With HSE06 on r2SCAN+rVV10 geometries, we obtain for a free-standing (011) slab of monoclinic (P21/c) ZrO<sub>2</sub> with 8 cation layers (biaxially strained by -3%, no adsorbates) (remark: not checked against measurements) a surface energy γ (mean of both faces, relative to the equally strained crystal) of 1.45 J m-2, an energy difference ΔE relative to the undeformed monoclinic (P21/c) bulk crystal of 473.3 meV per cation, an energy of the equally strained parent crystal relative to the unstrained bulk monoclinic (P21/c) phase of 70.1 meV per cation and an absolute electrostatic potential energy difference between the vacuum regions on either side of the slab of 0.00 eV.
Calculations on an isolated GaN(10-10) slab of 4 cation planes built from the P6_3mc wurtzite phase (unpassivated) with PBEsol on r2SCAN+rVV10 geometries (remark: not checked against measurements) yield a surface energy γ (mean of both faces) of 1.77 J m-2, a formation energy E<sub>f</sub> with respect to bulk wurtzite (P63mc) of 455.4 meV per cation and an absolute electrostatic potential energy difference between the vacuum regions on either side of the slab of 0.00 eV.
Calculations on a free-standing (001) film of 6 cation layers cut from polar orthorhombic (Pca21) Hf0.5Zr0.5O2 (polar axis c, Hf and Zr in alternate planes, with 3 H2O taken up on each face and 1 × (H⁺ taken off on the positive face and H⁺ added on the negative face) per 26 Å² cell) with r2SCAN on r2SCAN+rVV10 geometries (remark: not checked against measurements) yield a surface energy γ (mean of both faces, relative to the crystal and free H2O at 0 K) of -0.56 J m-2, a total energy referenced to the bulk monoclinic (P21/c) crystal and isolated H<sub>2</sub>O molecules at T = 0 K of -99.2 meV per cation and an energy of the parent bulk crystal relative to the bulk monoclinic (P21/c) phase of 55.3 meV per cation.
With LDA on r2SCAN+rVV10 geometries, we obtain for an isolated ZnO(11-20) slab of 11 cation planes built from the P6_3mc wurtzite phase (unpassivated) (remark: not checked against measurements) a surface energy γ (mean of both faces) of 1.22 J m-2, a formation energy E<sub>f</sub> with respect to bulk wurtzite (P63mc) of 201.2 meV per cation and an absolute electrostatic potential energy difference between the vacuum regions on either side of the slab of 0.00 eV.